Relaxed structures from a DFT study of the Ga vacancy at the As core of the perfect 60° dislocation in GaAs (F-43m)

They can include metastable forms and reference structures, such as a clean host or a free molecule. Learned potentials proposed many of the starting structures, and made any amorphous part.

The defect in the dipole's cell (As288Ga287, charge +3), relaxed in r2SCAN:
575
Lattice="18.9511 -19.7375 -0.8986 22.6495 19.7375 0.508 0 0 16.0337" pbc="T T T"
As 24.83 -0.432 -0.225
As 23.021 -3.706 0.013
Ga 18.362 -2.879 0.002
Ga 25.332 -2.871 0.016
Ga 23.189 -6.172 0.142
As 16.121 -3.759 0.086
As 20.638 -16.858 0.207
Ga 23.019 -16.023 0.198
As 23.185 -13.557 0.234
Ga 25.549 -12.765 0.249
As 25.605 -10.275 0.231
Ga 20.931 -9.452 0.222
As 20.878 -6.989 0.163
As 27.96 -6.928 0.207
Ga 16.279 -6.207 0.225
As 30.338 -3.442 0.19
Ga 16.116 -16.036 0.262
As 16.273 -13.58 0.327
Ga 18.578 -12.74 0.263
As 18.624 -10.281 0.267
Ga 27.954 -9.449 0.271
Ga 30.301 -6.001 0.273
Ga 14.068 -9.485 0.382
As 14.016 -7.055 0.386
Ga 11.658 -3.442 0.417
As 11.782 -10.281 0.512
Ga 32.875 -2.745 0.493
Ga 9.465 -6.331 0.616
As 7.158 -7.026 0.716
As 9.377 -3.909 0.718
As 40.419 -0.434 0.662
As 33.5 -0.322 0.739
Ga 35.907 0.441 0.691
As 36.454 2.867 0.836
Ga 5.176 -2.839 0.852
Ga 8.213 0.278 0.915
As 5.755 -0.436 1.042
Ga 1.187 0.443 1.043
Ga 32.139 3.972 1.007
Ga 34.441 7.048 0.959
As 8.808 2.72 1.13
As 32.129 6.361 1.063
As 29.903 3.114 1.151
As 11.317 5.971 1.245
Ga 27.567 7.087 1.242
Ga 29.818 10.297 1.16
Ga 11.318 3.414 1.295
Ga 13.648 6.907 1.331
As 13.654 9.429 1.276
As 27.526 9.51 1.256
Ga 15.997 10.262 1.35
Ga 22.973 10.286 1.349
Ga 25.331 13.598 1.332
Ga 25.458 3.749 1.42
As 18.409 6.156 1.414
As 25.318 6.195 1.356
Ga 20.716 6.988 1.407
As 20.669 9.447 1.377
As 23.028 12.744 1.376
As 16.06 12.751 1.354
Ga 18.419 13.553 1.394
As 25.51 16.05 1.413
As 16.276 2.845 1.491
As 23.22 2.863 1.514
Ga 18.582 3.7 1.504
As 18.617 16.019 1.457
Ga 20.989 16.864 1.461
As 14.483 -0.506 1.591
Ga 16.736 0.421 1.663
Ga 23.636 0.424 1.74
As 21.375 -0.436 1.758
As 28.277 -0.36 1.776
As 19.53 -3.712 2.029
Ga 21.811 -2.878 1.988
As 26.608 -3.66 2.065
Ga 14.964 -2.939 2.059
Ga 28.955 -2.775 2.122
Ga 30.27 0.903 2.068
Ga 19.529 -16.02 2.216
Ga 22.037 -12.732 2.238
As 22.093 -10.266 2.229
Ga 24.425 -9.453 2.224
As 17.427 -7.011 2.232
As 24.391 -6.976 2.162
Ga 19.709 -6.171 2.16
Ga 26.721 -6.142 2.187
As 17.193 -16.882 2.256
As 19.706 -13.561 2.263
Ga 15.179 -12.728 2.342
As 29.119 -10.333 2.292
Ga 17.487 -9.461 2.277
As 31.475 -6.896 2.308
As 15.2 -10.291 2.375
Ga 12.884 -6.303 2.422
Ga 10.634 -9.507 2.533
Ga 33.852 -6.129 2.453
As 12.789 -3.864 2.454
As 34.012 -3.643 2.505
As 10.607 -7.1 2.591
Ga 36.446 -2.865 2.565
Ga 6.072 -6.191 2.749
As 36.965 -0.432 2.686
Ga 39.343 0.419 2.673
As 6.158 -3.76 2.843
Ga 8.45 -3.042 2.828
Ga 32.571 0.728 2.786
Ga 35.458 3.792 2.857
As 35.537 6.215 2.944
As 9.072 -0.688 3.037
As 2.284 -0.41 3.032
Ga 4.674 0.436 3.042
As 33.169 3.086 2.982
As 5.203 2.866 3.098
Ga 7.647 3.619 3.124
Ga 30.997 7.123 3.088
As 30.963 9.527 3.144
Ga 28.767 3.911 3.172
As 7.755 6.108 3.157
As 28.718 6.319 3.23
Ga 10.136 6.873 3.232
As 12.673 2.725 3.332
As 24.113 9.463 3.346
Ga 12.486 10.309 3.259
Ga 26.394 10.315 3.275
As 26.427 12.752 3.322
As 26.604 2.915 3.431
Ga 14.998 3.65 3.445
As 14.882 6.127 3.363
As 21.885 6.163 3.417
Ga 17.211 6.97 3.405
Ga 24.165 7.012 3.364
As 17.18 9.444 3.364
Ga 19.508 10.266 3.381
As 19.571 12.732 3.396
Ga 21.899 13.568 3.389
Ga 24.433 16.896 3.429
Ga 13.154 0.278 3.478
As 19.776 2.862 3.534
Ga 22.054 3.708 3.503
As 22.099 16.028 3.455
As 17.901 -0.439 3.729
Ga 20.172 0.417 3.719
Ga 27.053 0.497 3.73
As 24.831 -0.432 3.786
As 23.021 -3.705 4.024
Ga 18.35 -2.873 4.008
Ga 25.332 -2.872 4.026
As 16.106 -3.741 4.1
As 20.641 -16.857 4.213
Ga 23.021 -16.023 4.204
As 23.187 -13.557 4.241
As 25.606 -10.275 4.238
Ga 20.931 -9.451 4.231
As 20.878 -6.988 4.174
As 27.96 -6.928 4.215
Ga 16.276 -6.191 4.232
Ga 23.188 -6.171 4.151
As 30.338 -3.442 4.198
Ga 16.114 -16.035 4.27
As 16.273 -13.579 4.335
Ga 25.551 -12.765 4.256
Ga 18.577 -12.739 4.273
As 18.624 -10.281 4.278
Ga 27.954 -9.447 4.277
Ga 30.301 -6 4.281
Ga 14.07 -9.489 4.396
As 14.022 -7.063 4.413
As 11.14 -0.643 4.363
As 11.78 -10.278 4.516
Ga 11.618 -3.01 4.45
Ga 32.874 -2.745 4.502
Ga 9.467 -6.366 4.629
As 7.156 -7.044 4.729
As 40.429 -0.433 4.665
As 33.497 -0.321 4.748
Ga 35.904 0.442 4.699
As 9.456 -3.984 4.763
As 36.454 2.868 4.845
Ga 5.169 -2.846 4.874
Ga 1.203 0.443 5.04
Ga 8.147 0.352 5.037
Ga 32.139 3.972 5.016
Ga 34.44 7.05 4.966
As 5.724 -0.433 5.06
As 8.822 2.759 5.141
As 32.129 6.361 5.071
As 29.903 3.112 5.159
Ga 29.81 10.286 5.17
Ga 11.348 3.467 5.291
As 11.314 6.007 5.265
Ga 13.651 6.927 5.342
Ga 27.563 7.081 5.251
As 13.657 9.444 5.287
As 27.519 9.501 5.265
Ga 25.329 13.596 5.342
Ga 25.455 3.745 5.429
As 18.409 6.158 5.423
As 25.314 6.191 5.365
Ga 20.716 6.987 5.416
As 20.67 9.448 5.385
Ga 16.002 10.271 5.359
Ga 22.973 10.286 5.357
As 23.027 12.744 5.385
As 16.063 12.758 5.363
Ga 18.422 13.557 5.402
As 25.504 16.049 5.422
As 16.261 2.846 5.486
As 23.217 2.861 5.523
Ga 18.567 3.696 5.511
As 18.62 16.023 5.464
Ga 20.993 16.866 5.466
As 14.458 -0.523 5.568
Ga 16.691 0.406 5.69
Ga 23.63 0.422 5.746
As 21.367 -0.436 5.764
As 28.276 -0.361 5.786
As 19.522 -3.709 6.036
Ga 21.804 -2.877 5.997
As 26.608 -3.661 6.075
Ga 14.933 -2.914 6.082
Ga 28.954 -2.776 6.132
Ga 30.269 0.903 6.08
Ga 19.529 -16.02 6.222
Ga 22.038 -12.731 6.245
As 22.093 -10.264 6.239
Ga 24.426 -9.453 6.233
As 17.423 -7.004 6.24
As 24.391 -6.976 6.172
Ga 19.705 -6.168 6.169
Ga 26.722 -6.144 6.197
As 17.193 -16.881 6.264
As 19.707 -13.559 6.272
As 29.117 -10.319 6.304
Ga 17.484 -9.455 6.285
As 31.476 -6.892 6.318
Ga 15.179 -12.73 6.353
As 15.201 -10.294 6.387
Ga 12.865 -6.261 6.422
As 12.751 -3.845 6.409
Ga 10.636 -9.517 6.546
Ga 33.853 -6.126 6.462
As 34.013 -3.64 6.513
As 10.609 -7.117 6.606
Ga 36.446 -2.864 6.572
As 36.966 -0.431 6.691
Ga 39.345 0.421 6.674
Ga 6.069 -6.199 6.757
Ga 8.45 -3.074 6.806
Ga 32.571 0.728 6.797
As 6.153 -3.768 6.858
Ga 35.458 3.793 6.865
As 2.275 -0.409 7.042
As 33.169 3.086 6.991
As 35.536 6.217 6.951
As 9.047 -0.709 7.084
Ga 4.655 0.441 7.063
As 5.2 2.869 7.107
Ga 7.646 3.628 7.14
Ga 30.995 7.12 7.097
Ga 28.766 3.908 7.18
As 7.756 6.116 7.168
As 28.716 6.315 7.239
Ga 10.132 6.896 7.245
As 30.962 9.522 7.153
As 12.668 2.719 7.327
Ga 12.487 10.317 7.27
Ga 26.391 10.311 7.284
As 26.423 12.748 7.332
Ga 13.136 0.259 7.447
As 26.603 2.913 7.44
Ga 14.99 3.649 7.442
As 14.88 6.128 7.369
As 21.884 6.162 7.426
Ga 17.208 6.971 7.412
Ga 24.164 7.01 7.372
As 17.179 9.446 7.373
As 24.111 9.46 7.355
Ga 19.508 10.266 7.389
As 19.57 12.732 7.405
Ga 21.897 13.568 7.397
Ga 24.429 16.895 7.438
As 19.771 2.862 7.54
Ga 22.049 3.707 7.511
As 22.096 16.028 7.463
As 17.905 -0.436 7.737
Ga 20.171 0.417 7.73
Ga 27.048 0.495 7.739
As 24.824 -0.433 7.794
As 23.016 -3.705 8.032
Ga 18.341 -2.871 8.017
Ga 25.328 -2.872 8.034
As 16.097 -3.74 8.106
As 20.638 -16.857 8.22
Ga 23.017 -16.02 8.213
As 23.186 -13.554 8.25
As 25.606 -10.275 8.249
Ga 20.929 -9.45 8.24
As 20.874 -6.986 8.183
As 27.961 -6.929 8.228
Ga 16.268 -6.185 8.241
Ga 23.186 -6.171 8.16
As 30.339 -3.442 8.208
Ga 16.116 -16.035 8.28
As 16.273 -13.578 8.346
Ga 25.551 -12.764 8.268
Ga 18.576 -12.736 8.282
As 18.621 -10.276 8.288
Ga 27.955 -9.449 8.294
Ga 30.302 -6 8.293
Ga 14.066 -9.478 8.402
As 14.011 -7.053 8.406
Ga 11.634 -3.007 8.427
As 11.129 -0.635 8.4
As 11.782 -10.284 8.529
Ga 32.876 -2.745 8.511
Ga 9.466 -6.36 8.633
As 7.155 -7.044 8.738
As 40.419 -0.434 8.671
Ga 35.909 0.442 8.707
As 9.463 -3.978 8.762
As 33.502 -0.321 8.757
Ga 5.162 -2.85 8.886
As 36.455 2.869 8.853
Ga 1.185 0.444 9.046
Ga 32.139 3.971 9.024
Ga 34.442 7.047 8.976
As 5.705 -0.435 9.074
Ga 8.128 0.339 9.08
As 32.129 6.359 9.08
As 8.813 2.75 9.15
As 29.903 3.111 9.168
Ga 29.811 10.286 9.178
Ga 11.334 3.468 9.276
As 11.311 6.007 9.269
Ga 13.648 6.925 9.348
Ga 27.562 7.08 9.259
As 13.656 9.442 9.296
As 27.519 9.5 9.274
Ga 25.454 3.744 9.437
As 18.406 6.156 9.43
As 25.314 6.189 9.374
Ga 20.713 6.985 9.425
As 20.667 9.446 9.394
Ga 16 10.269 9.368
Ga 22.971 10.284 9.366
As 23.024 12.742 9.393
As 16.061 12.757 9.371
Ga 18.42 13.556 9.411
Ga 25.325 13.594 9.351
As 25.498 16.046 9.431
As 16.255 2.843 9.489
As 23.216 2.86 9.531
Ga 18.562 3.694 9.518
As 18.617 16.022 9.471
Ga 20.988 16.865 9.474
As 14.459 -0.528 9.581
Ga 16.69 0.404 9.694
As 21.36 -0.435 9.778
As 28.277 -0.361 9.792
Ga 23.625 0.42 9.758
As 19.517 -3.707 10.044
Ga 21.801 -2.877 10.006
As 26.608 -3.66 10.082
Ga 14.928 -2.911 10.09
Ga 28.954 -2.776 10.14
Ga 30.271 0.901 10.084
Ga 19.53 -16.022 10.232
As 22.093 -10.266 10.246
Ga 24.425 -9.453 10.242
As 24.391 -6.976 10.179
Ga 19.701 -6.166 10.178
Ga 26.721 -6.142 10.206
As 17.194 -16.883 10.273
As 19.707 -13.562 10.278
Ga 22.038 -12.733 10.255
As 29.119 -10.337 10.32
Ga 17.481 -9.449 10.297
As 17.415 -6.995 10.252
As 31.475 -6.898 10.328
Ga 15.178 -12.724 10.362
As 15.197 -10.286 10.395
Ga 12.862 -6.261 10.42
As 12.746 -3.848 10.406
Ga 33.851 -6.13 10.472
As 34.013 -3.643 10.522
Ga 10.635 -9.515 10.553
As 10.607 -7.116 10.611
Ga 36.446 -2.866 10.582
As 36.967 -0.432 10.701
Ga 39.346 0.418 10.687
Ga 6.066 -6.198 10.763
Ga 8.45 -3.079 10.803
Ga 32.572 0.727 10.804
As 6.149 -3.769 10.867
Ga 35.458 3.793 10.875
As 2.25 -0.41 11.047
As 33.169 3.086 11
As 35.536 6.217 10.963
As 8.979 -0.707 11.14
Ga 4.618 0.447 11.06
As 5.192 2.868 11.114
Ga 30.996 7.12 11.105
Ga 7.64 3.618 11.152
Ga 28.767 3.908 11.188
As 7.752 6.107 11.179
As 28.717 6.315 11.247
As 30.962 9.521 11.161
As 12.657 2.73 11.322
Ga 10.134 6.866 11.264
Ga 12.485 10.307 11.282
Ga 26.389 10.31 11.292
As 26.42 12.747 11.341
Ga 13.094 0.284 11.399
As 26.603 2.913 11.448
Ga 14.989 3.645 11.446
As 14.877 6.123 11.378
As 21.882 6.16 11.434
Ga 17.206 6.967 11.42
Ga 24.162 7.009 11.381
As 17.176 9.441 11.381
As 24.109 9.459 11.364
Ga 19.505 10.263 11.397
As 19.567 12.729 11.413
Ga 21.893 13.566 11.406
Ga 24.419 16.893 11.445
As 19.77 2.859 11.547
Ga 22.048 3.705 11.519
As 22.089 16.026 11.471
Ga 20.158 0.414 11.745
Ga 27.053 0.496 11.745
As 17.883 -0.439 11.754
As 24.829 -0.433 11.8
As 23.019 -3.706 12.038
Ga 18.34 -2.871 12.026
Ga 25.33 -2.872 12.042
As 16.087 -3.722 12.122
As 20.639 -16.859 12.231
Ga 23.019 -16.025 12.227
Ga 20.93 -9.451 12.247
As 20.876 -6.988 12.188
As 27.96 -6.929 12.234
Ga 23.187 -6.172 12.167
As 30.338 -3.442 12.216
Ga 16.116 -16.036 12.287
As 23.185 -13.558 12.259
Ga 25.549 -12.766 12.275
Ga 18.578 -12.74 12.288
As 18.624 -10.28 12.292
As 25.605 -10.276 12.256
Ga 27.954 -9.449 12.299
Ga 16.264 -6.174 12.258
Ga 30.301 -6.001 12.3
As 16.273 -13.58 12.352
Ga 14.065 -9.476 12.414
As 14.008 -7.045 12.41
Ga 11.591 -2.996 12.386
As 11.113 -0.624 12.369
As 11.78 -10.278 12.539
Ga 32.875 -2.745 12.519
Ga 9.464 -6.355 12.636
As 7.157 -7.044 12.743
As 40.422 -0.435 12.685
Ga 35.908 0.441 12.716
As 9.443 -3.976 12.776
As 33.501 -0.322 12.765
Ga 5.144 -2.851 12.891
As 36.455 2.867 12.862
Ga 32.14 3.972 13.033
Ga 34.441 7.05 12.986
As 5.64 -0.436 13.066
Ga 1.191 0.442 13.065
As 32.129 6.361 13.089
Ga 8.046 0.248 13.195
As 8.767 2.691 13.157
As 29.903 3.114 13.177
Ga 29.811 10.287 13.185
Ga 11.276 3.366 13.277
As 11.312 5.946 13.297
Ga 27.563 7.081 13.267
As 13.651 9.422 13.307
As 27.52 9.502 13.281
Ga 25.455 3.745 13.445
As 18.405 6.151 13.438
As 25.315 6.191 13.382
Ga 13.639 6.897 13.361
Ga 20.712 6.984 13.434
As 20.665 9.444 13.402
Ga 15.994 10.259 13.378
Ga 22.969 10.282 13.375
As 16.059 12.749 13.381
As 23.021 12.74 13.402
Ga 18.417 13.551 13.42
Ga 25.321 13.592 13.359
As 25.487 16.043 13.438
As 16.263 2.837 13.493
As 23.218 2.861 13.538
Ga 18.57 3.693 13.527
As 18.617 16.018 13.482
Ga 20.988 16.863 13.486
As 14.425 -0.49 13.665
Ga 16.698 0.41 13.731
As 21.374 -0.437 13.779
As 28.277 -0.36 13.801
Ga 23.634 0.422 13.761
As 19.525 -3.712 14.047
Ga 21.807 -2.879 14.013
As 26.608 -3.66 14.09
Ga 14.962 -2.888 14.131
Ga 28.955 -2.775 14.148
Ga 30.271 0.903 14.093
Ga 19.529 -16.022 14.241
Ga 24.425 -9.454 14.25
As 24.391 -6.977 14.187
Ga 19.708 -6.17 14.185
Ga 26.721 -6.142 14.213
As 17.194 -16.883 14.281
As 19.707 -13.562 14.287
Ga 22.038 -12.733 14.263
As 22.093 -10.266 14.254
As 29.118 -10.334 14.322
Ga 17.486 -9.459 14.3
As 17.424 -7.008 14.251
As 31.475 -6.898 14.334
Ga 15.179 -12.729 14.368
As 15.2 -10.292 14.4
Ga 12.864 -6.275 14.433
As 12.759 -3.821 14.362
Ga 33.851 -6.13 14.479
As 34.012 -3.644 14.53
Ga 10.636 -9.51 14.566
As 10.601 -7.103 14.622
Ga 36.446 -2.866 14.591
As 36.966 -0.433 14.71
Ga 39.345 0.419 14.697
Ga 6.075 -6.18 14.763
Ga 8.439 -2.92 14.759
Ga 32.572 0.727 14.812
As 6.172 -3.751 14.861
Ga 35.459 3.792 14.883
As 9.3 -0.684 15.035
As 33.169 3.085 15.008
As 35.537 6.215 14.97
As 2.26 -0.411 15.07
Ga 4.638 0.436 15.094
As 5.2 2.864 15.128
Ga 30.997 7.123 15.114
Ga 7.651 3.624 15.154
Ga 28.767 3.911 15.197
As 7.752 6.111 15.186
As 30.963 9.526 15.169
As 28.718 6.319 15.255
Ga 10.132 6.874 15.26
Ga 12.485 10.307 15.286
Ga 26.394 10.318 15.3
As 26.429 12.756 15.346
As 12.673 2.578 15.38
As 14.857 6.071 15.388
As 21.886 6.164 15.442
Ga 17.192 6.941 15.429
Ga 24.166 7.013 15.389
As 17.168 9.423 15.39
As 24.114 9.464 15.372
Ga 19.498 10.254 15.406
As 19.564 12.723 15.422
Ga 21.892 13.563 15.415
As 26.604 2.915 15.456
Ga 15.012 3.577 15.474
Ga 22.055 3.709 15.527
As 22.091 16.023 15.483
Ga 24.424 16.893 15.46
As 12.985 0.025 15.603
As 19.778 2.862 15.556
Ga 20.19 0.42 15.746
As 17.929 -0.443 15.752
Ga 27.053 0.497 15.754
